r²SCAN with HSE06 band edges run on PbNa₄O₄ in P1̄, O vacancy defect (Vac_O), 2i, frac. coords. 0.01 0.69 0.62, growth conditions minimizing the defect's E_form (remark: further charges may be stable) finished: formation energy with Fermi level in mid gap = 0.24 eV